With GGA-PBEsol, we obtain for Pd(ads) on the MnP-type PdSi(100) surface (Si termination) (ideal bulk termination) (remark: not checked against measurements; its lowest form is Pd on Si's site plus Si adatom; a lower form of the defect may exist; may not be converged with the cell's size; another, rearranged cut of this plane is lower; this ideal face wouldn't be stable in equilibrium) an E$_{f}$^eff at 300 °C (relative to stoichiometric bulk) of 0.53 eV.
Calculations on Nb vacancies on Si-terminated NbSi$_{2}$(10-12) (C40 structure) (bulk-terminated, minimum-surface-energy termination) with GGA-PBEsol (remark: not checked against measurements; may depend on the cell's size; may include the magnetism of the slab's underside; this ideal face wouldn't be stable in equilibrium) yield an E$_{f}$^eff at 300 °C (relative to stoichiometric bulk) of 1.39 eV.